Calculated properties

Compound & Case & Method & Restoring force on the SiCl group at t = 115.71 fs [eV/Å] & Restoring force on the SiCl group at t = 150.91 fs [eV/Å] \\
\hline
hydrogen-terminated silicon (100)-(2×1) with singly capped dimer atoms and 1.7 × 10¹⁴ cm⁻² of chlorine in place of hydrogen & recoil ejection of SiCl from the surface, kick along the outward normal to the group SiCl as a whole, which has 3 Si-Si bonds to the surface and whose Si lies 1.95 Å below the highest atom, 1.18 nm² cell at 0 K, one trajectory after a recoil of 10.16 eV & r²SCAN molecular dynamics & 0.74 & 0.32 \\